Simulation summary

| Compound | Symmetry | System | Theory | Remark | Result |
|---|---|---|---|---|---|
| C4H4Br2 | #2 | - | LDA | doubtful: it includes the strain energy of another functional's geometry | formation energy per atom 0.01 eV/atom |
| Zn3Sb2 (trizinc diantimonide) | #12 | ε_biax = -1.2% in the (010) plane | GGA-PBEsol | - | D(E) averaged from about 0.2 eV below to about 0.2 eV above E_F 0.049 states/eV per atom; strain energy 2.349 meV atom⁻¹; mean in-plane stress σ_∥ (positive = tensile) -1.177 GPa |
| VIr4Si5 | #156 | - | r²SCAN | - | theoretical electronic band gap 0.00 eV |
| TiMnO3 | R3c | -1.6% biaxial strain in the (0001) plane | LDA | - | net spin moment 0.00 Bohr magnetons per atom |